Computed values

Formula	Space group	Functional	Atomic volume [Å3/atom]
Zn4GaAl	F-43m	DFT-r2SCAN	16
triclinic Sr6Co3ScO12	P1	r²SCAN+U	13
orthorhombic UPu2S6	Immm	DFT-r2SCAN	23
orthorhombic CoSbP	Pbca	DFT-r2SCAN	16
orthorhombic Y4ZnGe3	Pmm2	DFT-r2SCAN	23
tetragonal ScPd5Sb	P4/mmm	DFT-r2SCAN	17
orthorhombic Sr3Au4Ge4	Immm	DFT-r2SCAN	24
tetragonal Mg8NiIn5	I-4	DFT-r2SCAN	22